Simulation summary

With GW (G0W0 from r2SCAN), we obtain for BiCdS2Br in C2/m, #12 a calculated lowest direct bandgap of 2.72 eV, a Z factor at the valence band edge of 0.76, a renormalisation factor Z at the conduction-band minimum of 0.80, a calculated energy gap including spin-orbit interaction of 2.30 eV and a calculated lowest direct bandgap including spin-orbit interaction of 2.30 eV.
Calculations on Li2PdP2O7 in Imma with HSE yield a calculated lowest direct bandgap of 2.98 eV and a calculated energy gap including spin-orbit interaction of 2.96 eV.
With HSE, we obtain for Tb2CrN4 in P21/m, #11 (remark: 4f levels left out) a calculated lowest direct bandgap of 2.30 eV.
Calculations on Zn5SeS4 in I-4m2, #119 with GW (G0W0 from r2SCAN) yield a calculated lowest direct bandgap of 3.36 eV, a Z factor at the valence band edge of 0.79, a renormalisation factor Z at the conduction-band minimum of 0.81, a calculated energy gap including spin-orbit interaction of 3.30 eV and a calculated lowest direct bandgap including spin-orbit interaction of 3.30 eV.